First-principles data

* Mg-alloyed SrTiO<sub>3</sub> perovskite with 1 Mg on the Sr sublattice per 4 formula units, stress-free, space group Pm, pseudocubic axes a ≤ b ≤ c: r²SCAN+rVV10 (remark: not checked against measurements) a 3.832 Å, cell length b 3.838 Å, unit cell parameter c 3.988 Å, volume per f.u. 58.64 Å³, ⟨B–X–B⟩ angle (B = octahedral cation, X = bridging anion) 159.1 deg, largest absolute difference between a cell angle and 90° 1.6 deg
* SiH3 adsorbed on Ir(111) precovered with 7.8 Si per nm², 1.03 nm² cell: optB88-vdW//rev-vdW-DF2 (remark: the same calculation in rev-vdW-DF2 missed its lab check on clean surfaces; an adsorbed state may be short-lived) ΔE<sub>ads</sub> relative to the clean surface (positive = weaker adsorption) 0.36 eV
* amorphous HfO<sub>2</sub> with 6.7 OH/nm², reaction [CH3S]* + HfCp(NMe2)3 → NMe2* + [CH3S]Hf(C5H5)(NMe2)2 (HfCp(NMe2)3 = (cyclopentadienyl)tris(dimethylamido)hafnium) at a full inhibitor layer of methanethiol (bound by MeSH + OH* → CH3S* + H2O; 3.3 per nm²), less one molecule per cell,, slab cell with a surface area of 1.19 nm²: r²SCAN+rVV10 (remark: not checked against measurements; one patch of a glass that a learned potential made) E<sub>TS</sub> − E(separated reactants) -0.10 eV, E<sub>TS</sub> − E<sub>IS</sub>, with the adsorbed state as initial state (IS) 1.13 eV, energy of the adsorbed products relative to the separated reactants -0.85 eV, overall reaction energy, separated reactants to separated products 0.19 eV
* amorphous Al<sub>2</sub>O<sub>3</sub> with 7.2 OH groups/nm², surface O atom (bonded to 3 Al; 3.8 Å below the adsorbate-free surface's top heavy atom) beside reacted InMe3 (split into C2H6In (on O) and CH3 (on Al)), adsorbed at a surface density of 0.90 × 10¹⁴ per cm²: r²SCAN+rVV10 (remark: one small patch, and a learned potential made the glass; the surface is metastable, as it has a lower form; other products may be lower) distance from O to its nearest bonded Al neighbour 1.80 Å, longest O-Al bond distance 1.89 Å
* an adatom of S on free-standing monolayer 1T-SnS2: rev-vdW-DF2 stable charge state at midgap Fermi level 0.00 e
* a-InGaZnO<sub>4</sub> cooled at a rate of 270 × 10¹² K/s, O atom (neighbours Zn at 1.96 Å (which has 4 O), Zn at 2.02 Å (4 O), Zn at 2.06 Å (4 O), In at 2.22 Å (5 O)), melt-quench model no. 6, without defects: r2SCAN (remark: not checked against measurements; a learned potential made the glass) initial-state O 1s core-level binding energy shift relative to the O average in the defect-free film 0.40 eV
* bare Si<sub>0.5</sub>Ge<sub>0.5</sub>(100) slab with surface dimers buckled in a p(2 × 2) pattern, Si atom (in H2ISi; bonded to 2 H and I, and to Ge of the surface) of reacted SiH2I2 (split into H2ISi (on Ge and Si) and I (on Si)), adsorbed at a surface density of 0.82 × 10¹⁴ per cm²: r²SCAN on r²SCAN+rVV10 geometries (remark: one random arrangement of the alloy; other products may be lower; less sure, as electrons probably drifted into a level that the hole pulls down) Q<sub>Bader</sub> of Si (final state, incl. core-hole charge) 0.73 e, adsorbate Bader electron gain in the core-hole state (overstates charge transfer) 0.75
* amorphous In-Ga oxide (In:Ga = 3:1), O atom (bonded to 1 In and 2 Ga; 3.34 Å from the defect) at interstitial H (charge -1; as H on metal; nearest metals In at 1.7 Å, Ga at 2.3 Å, In at 3.0 Å, Ga at 3.2 Å and Ga at 3.2 Å): r2SCAN (remark: such values missed their lab check; a learned potential made the glass; the structure isn't a minimum in HSE06; usually not the lowest form at this charge; includes a lasting rearrangement of the glass) ¹⁷O NMR quadrupolar coupling parameter C_Q 4.75 MHz, electric-field-gradient (EFG) asymmetry η 0.57
* 4H-silicon carbide in P6<sub>3</sub>mc, vacancy–P complex (V<sub>Si</sub>–P<sub>Si</sub>), 4H, charge state -1, S = 1, Si(h) and Si(k) sites, approx. Cs symmetry: r²SCAN on HSE06 geometries combined contribution of all carbon atoms to the net spin magnetisation 1.92 electrons, combined contribution of all phosphorus atoms to the net spin magnetisation 0.00 electrons, combined contribution of all silicon atoms to the net spin magnetisation 0.09 electrons
* 10-cation-layer free-standing (11-20) slab of hexagonal wurtzite AlN (P63mc), H<sub>2</sub>O uptake: 3 per 27 Å² per face: r²SCAN+rVV10 (remark: not checked against measurements) mean effective coordination number CN_eff for cation plane 1 from the top surface and its counterpart from the bottom surface 3.8, mean effective coordination number CN_eff for cation plane 2 from the top surface and its counterpart from the bottom surface 3.9, mean effective coordination number CN_eff for cation plane 3 from the top surface and its counterpart from the bottom surface 4.0, mean effective coordination number CN_eff for cation plane 4 from the top surface and its counterpart from the bottom surface 4.0, mean effective coordination number CN_eff for cation plane 5 from the top surface and its counterpart from the bottom surface 4.0
* gaseous MgI2, name: magnesium diiodide: ωB97M-V//ωB97X-D3(BJ) energy change of the cation on relaxation from the neutral geometry -0.38 eV, energy of the optimised anion relative to the vertically formed anion -0.68 eV
* hexagonal VSi<sub>2</sub> (vanadium disilicide) in P6<sub>2</sub>22, 0.2 at.% Si-rich: r²SCAN + dilute-defect thermodynamics (remark: this method missed its lab check on diffusion in compounds; a lower path may exist; uses lower magnetic states in which it wasn't relaxed) effective E<sub>a</sub> of diffusion by the V vacancy mechanism at 300 °C, basal plane, sum of formation and migration energies 4.76 eV, Q<sub>eff</sub> ⊥ c (300 °C, Si antisite-vacancy pair, formation + migration) 4.66 eV
* CHBr<sub>2</sub>⁺ formation from gas-phase CHClBr<sub>2</sub> (e⁻ + CHClBr<sub>2</sub> → CHBr<sub>2</sub>⁺ + Cl + 2e⁻): CCSD(T)//ωB97X-D3(BJ) thermochemical reaction threshold ΔE(0 K) 11.23 eV
* carbon replacing one silicon atom in the topmost atomic plane of the nickel/silicon-terminated (010) surface of NiSi, c > a > b cell setting: r²SCAN+rVV10 on rescaled rev-vdW-DF2 geometries (remark: the same calculation in rev-vdW-DF2 missed its lab check on pure metals) C-on-Si formation energy E<sub>form</sub> (chemical potentials: gas-phase CH<sub>4</sub> − 2 H<sub>2</sub> for C, elemental solid for Si) 3.65 eV, energy change on moving the impurity to this site from an equivalent site 5.0 Å below the surface -0.73 eV
* amorphous SiO<sub>2</sub> with 4.1 OH/nm², band of the bend of OH bonded to Si (the highest in wavenumber of 4 such; one mode per cell) at the reacting site before the step O-H* + Hf(NEtMe)4 → O-Hf(NEtMe)3* + HNEtMe, A<sub>cell</sub> = 1.5 nm²: r²SCAN+rVV10 (remark: such values missed their lab check in r2SCAN+rVV10; one small patch, and a learned potential made the glass) harmonic frequency ω 1142 cm^-1, harmonic wavenumber with deuterium substituted for hydrogen 856 cm^-1
* a 5-layer stack of BN in Ab Bc Cb Ba Ab stacking, sites lettered from the bottom, anions in capitals: optB86b-vdW (remark: not checked against measurements) interlayer distance between the facing atomic planes of layers 1 and 2 from the bottom 3.259 Å, interlayer distance between the facing atomic planes of layers 2 and 3 from the bottom 3.263 Å, interlayer distance between the facing atomic planes of layers 3 and 4 from the bottom 3.248 Å, interlayer distance between the facing atomic planes of layers 4 and 5 from the bottom 3.275 Å
* interstitial C at the coincidence interface of B20 CoSi(001) with two sheets of graphene, one solute per 0.77 nm² of interface, 4:15 surface-cell match, rotation angle 15°, graphene under 0.8% and -3% in-plane strain: RPBE+D4 (remark: the same calculation in r2SCAN missed its lab check; an idealized interface, with no sites tried inside the graphene; the interface was relaxed in a higher electronic state; the host has moments that may be an artifact) Rice-Wang strengthening energy per solute atom (positive = strengthening, negative = embrittling), solute remaining on the CoSi surface -0.17 eV
* the gas-phase dissociative ionization e⁻ + MgCl(SH) → Mg(SH) + Cl⁺ + 2 e⁻: B2GP-PLYP-D3(BJ)//ωB97X-D3(BJ) (remark: not checked against measurements) thermochemical reaction threshold ΔE(0 K) 17.57 eV
* an isolated pair of neutral Li and Tc atoms, lowest electronic state found, relative to the separate atoms: scalar-relativistic CCSD(T) (remark: not checked against measurements) potential energy of interaction with the atoms 0.1 Å apart 8805.9 eV, potential energy of interaction with the atoms 0.125 Å apart 6073.2 eV, potential energy of interaction with the atoms 0.15 Å apart 4393.2 eV, potential energy of interaction with the atoms 0.2 Å apart 2567.1 eV, potential energy of interaction with the atoms 0.25 Å apart 1668.2 eV, potential energy of interaction with the atoms 0.3 Å apart 1143.7 eV
* bcc Mo symmetric tilt Σ9 (114)/[1-10] GB with Pt solute, replacing Mo at the most open boundary site, coverage of one solute atom per 0.84 nm²: r2SCAN (remark: this method missed its lab check) segregation energy ΔE<sub>seg</sub> from a bulk Mo substitutional site (negative if bound) -0.91 eV
* clean TiN(100) slab, surface N atom (bonded to 5 Ti, and to Hf of the adsorbate; 0.1 Å above the adsorbate-free surface's top heavy atom) beside the adsorbed product of the step HfCp(NMe2)3 → Hf(C5H5)(NMe2)2* + NMe2*, adsorbed at a surface density of 0.86 × 10¹⁴ per cm²: PBEsol ΔSCF on r²SCAN+rVV10 geometries (remark: its lab check passed, but had no case like this; the program warned about the relaxation's electronic state; the product may have lower forms) BE(N 1s) relative to the Fermi edge with single-line experimental calibration 397.78 eV, nitrogen 1s core-electron binding energy shift (ΔCEBE) from the same level in the substrate 0.34 eV
* monoclinic ordered Hf<sub>0.5</sub>Zr<sub>0.5</sub>O<sub>2</sub> in Pc, substitutional Mg on the Hf site, polar orthorhombic, layer-by-layer Hf/Zr ordering on (001), defect charge -1, total spin 1/2, defect point group ≈ C1: r²SCAN on HSE06 geometries combined contribution of all hafnium atoms to the net spin magnetisation -0.01 electrons, combined contribution of all magnesium atoms to the net spin magnetisation -0.01 electrons, combined contribution of all oxygen atoms to the net spin magnetisation 1.03 electrons, combined contribution of all zirconium atoms to the net spin magnetisation -0.02 electrons
* diamond cubic Si in Fd-3m, Zn on Si's site next to interstitial Cu, charge +1, spin 1, about C3v symmetry, nucleus: Si with 4 Si at 2.35 to 2.37 Å, 2.35 Å from the atom with the most spin, mean of 6 alike: HSE06 (remark: the ground state is unsure; probably depends on the cell's size) local spin population from Voronoi analysis 0.031 electrons, site-projected net spin of p character (PAW sphere) 0.011 electrons, integrated d spin density inside the atomic PAW sphere 0.003 electrons
* gaseous ZrOI2, name: diiodooxozirconium: PBE0-D3(BJ)//ωB97X-D3(BJ) (remark: not checked against measurements; probably a little low, as the bonds to iodine come out too short) E(neutral) − E(anion) with both at the neutral equilibrium geometry 2.09 eV, vertical detachment energy of the anion 2.34 eV